[r2SCAN meta-GGA] Li₃Nb₃TeO₁₂ [P1, no. 1]: enthalpy of formation = -2.42 eV per atom
[r2SCAN meta-GGA] CaNiSi2O6 [C2/c]: enthalpy of formation = -2.79 eV per atom